First-principles data

Crystal & Symmetry & Method & Average electronic part of the relative permittivity & n_avg (long-wavelength limit, mean over directions) & Refractive index difference n_e − n_o \\
\hline
rhombohedral BaBiAsB2O7 & R3, rhombohedral & r2SCAN & 3.715 & 1.927 & -0.172 \\